1. WKN₂ (space group I4̄2d, no. 122): r²SCAN volume 18.3 Å³ per atom